Calculated properties

crystal  symmetry  system  method  remark  result
orthorhombic yttrium nickel silicide (YNiSi3)  Cmmm  r2SCAN structure, axes a < c < b  r2SCAN+SOC + Boltzmann transport with a constant relaxation time  the same calculation in r2SCAN missed its lab check on Hall coefficients for a constant mean free path; a component's sign depends on the scattering that is assumed; so anisotropic that a polycrystal's value can lie far from the mean  initial slope dρ_H/dB of the ordinary Hall resistivity for B ∥ a at 295 K (negative if electron-like) 1.09 ×10⁻¹⁰ m³/C; low-field ordinary Hall constant at 295 K for a field applied along the b direction (positive if hole-like) 2.98 ×10⁻¹⁰ m³/C; ordinary weak-field Hall coefficient at 295 K with the field along the c axis (negative for electron-like carriers) 0.087 ×10⁻¹⁰ m³/C; ordinary Hall coefficient R0 in the weak-field limit at 295 K, averaged over directions (negative for electron-like carriers) 1.39 ×10⁻¹⁰ m³/C
4H-SiC  P63mc  beryllium on the silicon site, 4H polytype, hexagonal (h) Si site, charge -2, no free-carrier scattering, 1e20 defects/cm³  r2SCAN + T-matrix and Boltzmann transport  this method missed its lab check on dopants that give free carriers; the change in the bonds probably reaches beyond the atoms calculated  avg. phonon-defect scattering rate (ΔM only, f = 2 THz) 0.032 ns⁻¹; avg. phonon-defect scattering rate (ΔM only, f = 3 THz) 0.16 ns⁻¹; avg. phonon-defect scattering rate (ΔM only, f = 4 THz) 0.49 ns⁻¹; avg. phonon-defect scattering rate (ΔM only, f = 6 THz) 2.5 ns⁻¹; avg. phonon-defect scattering rate (ΔM only, f = 8 THz) 9.0 ns⁻¹; avg. phonon-defect scattering rate (ΔM only, f = 12 THz) 63 ns⁻¹
gas-phase ion-pair formation e⁻ + GeMe3(OiPr) → GeMe2(OiPr)⁺ + CH3⁻ + e⁻  -  -  r2SCAN-D4//ωB97X-D3(BJ)  not checked against measurements  Eth (thermochemical, 0 K) 9.48 eV
low-density amorphous InGaZnO4 (5.24 g/cm³) with one O atom replaced by N  -  at an O site originally bonded to Ga at 1.80 Å, Ga at 1.87 Å, Zn at 1.95 Å, Fermi level at the conduction band minimum, against ½N2 and ½O2  HSE06 hybrid DFT  a learned potential made the glass; not checked against measurements, and a related check on crystals missed; a single hole may be bound too weakly; one site in one model  energy required to form the defect in charge state 0 4.62 eV
a regular O atom near the interface of amorphous HfO2 on amorphous InGa3Zn2O8  -  2.5 Å into the amorphous InGa3Zn2O8 from interface 1, total charge +1, reaction: O-H → H on another O, sought towards the channel's middle  r2SCAN + harmonic transition-state theory  one path at one site in one model; only H's modes are counted; no tunnelling; not checked against measurements  factor by which the forward reaction is faster with hydrogen than with deuterium at 125 °C 3.6; factor by which the forward reaction is faster with hydrogen than with deuterium at 400 °C 2.3; KIE (kH/kD) of the reverse reaction at 125 °C 3.4; KIE (kH/kD) of the reverse reaction at 400 °C 2.2
cubic TiSrO3  -  ruthenium on the strontium site  G₀W₀@r2SCAN + r2SCAN relaxation energies  less sure for a partly filled d or f shell; a charge may not be stable; the host's gap is unsure; not converged with the cell's size; not checked against measurements  (4+/3+) thermodynamic transition level above the valence band edge 0.67 eV
the transition state of the gas-phase reaction Hf(CH3O)3Cp + C6H5OH → Hf(OC6H5)(CH3O)3 + CpH  -  singlet path; second reactant: a molecular model of a phenolic hydroxyl; surface modeled: an oxidised carbon mask, or a resist  ωB97X-D3(BJ)  -  Hf···C separation in the bond undergoing cleavage 2.67 angstrom; bond order (Mayer) of the Hf–C bond undergoing cleavage 0.57; H···O separation in the bond undergoing cleavage 1.32 angstrom; bond order (Mayer) of the H–O bond undergoing cleavage 0.30; d(Hf–O) of the forming bond 2.14 angstrom; Mayer bond order (MBO) of the Hf–O bond being formed 0.52
diamond-cubic Ge  Fd-3m  vacancy of Ge next to interstitial H, at the measured lattice, charge -3, C3v symmetry, local vibrational mode: the 2nd highest of 2, a bend or wag of H across its bond to Ge, 2-fold degenerate  r2SCAN meta-GGA  the cell may be too small; less sure, as it changed much in a smaller cell  harmonic frequency ω 449 cm-1; wavenumber ν̃ in the harmonic approximation for ²H on the defect's H site 331 cm-1